DFT results

HSE06-D3(BJ) on r²SCAN+rVV10 geometries run on antiparallel bilayer of ZrS2 on H-MoTe2 midway between AbA BaC and AbA CbA stacking, stacking listed bottom to top, anions in uppercase, layers strained to a common in-plane lattice constant (remark: not checked against measurements; sensitive to the layer spacing, which this method didn't relax) finished: energy difference ΔE with respect to the AbA BaC stacking order = 13.12 meV per unit cell